With optB88-vdW//r2SCAN+rVV10, we obtain for the reaction C2H5S* + H2 → C2H6S + H* at a full inhibitor layer of diethyl sulfide (bound by Et2S → C2H5S* + C2H5*; 2.7 per nm²) on clean tungsten (110) surface (1.48 nm² cell) (remark: r2SCAN+rVV10 missed its lab check on layers' densities and losses; the reference surface relaxed to a lower form) a reaction energy (from the separated reactants to the separated products) of 1.79 eV.

With transition-state theory on HSE06-D3(BJ)//r2SCAN+rVV10, we obtain for the reaction O-H* + Si(nPr)(OMe)3 → O-Si(nPr)(OMe)2* + MeOH (Si(nPr)(OMe)3 = trimethoxy(propyl)silane) on beta-Si3N4 (0001) with 6.0 OH and 6.0 NH groups per nm² (1.50 nm² cell, gas at 10 Pa) (remark: r2SCAN+rVV10 missed its lab check on sticking probabilities; a lower path may exist; the slab has a lower form) a log10 of the net rate per site in s⁻¹, ignoring competing reactions (150 °C) of -6.1, a log10 of the net rate per site in s⁻¹, ignoring competing reactions (250 °C) of -5.7, a log10 of the net rate per site in s⁻¹, ignoring competing reactions (350 °C) of -5.3 and a log10 of the net rate per site in s⁻¹, ignoring competing reactions (450 °C) of -5.1.

With transition-state theory on optB88-vdW//r2SCAN+rVV10, we obtain for the reaction [C2H3O2]* + Mo(CO)6 → [C2H3O2]Mo(CO)5* + CO at a full inhibitor layer of acetic acid (bound by AcOH → C2H3O2* + ½ H2; 5.6 per nm²), less one molecule per cell, on clean TiN(100) (1.78 nm² cell, gas at 10 Pa) (remark: not checked against measurements; an upper limit; assumes that the by-product leaves freely; other bonds change too; the final products' energy is unknown; with estimated vibrations) a log10 of the net rate per site in s⁻¹, ignoring competing reactions (150 °C) of -7.8, a log10 of the net rate per site in s⁻¹, ignoring competing reactions (250 °C) of -6.8 and a log10 of the net rate per site in s⁻¹, ignoring competing reactions (350 °C) of -6.1.

With ωB97M-V//r2SCAN+rVV10, we obtain for tricarbonyl(trimethylenemethane)ruthenium adsorbed on a full inhibitor layer of 1,3-diisopropylimidazol-2-ylidene (bound by IiPr + H* → C9H17N2*; 0.7 per nm²) on amorphous SiO2 film surface with an areal OH density of 4.1/nm² (1.45 nm² cell) (remark: not checked against measurements; one patch of a glass that a learned potential made; the slab has a lower form) a molecular adsorption energy (negative if bound) of -0.71 eV.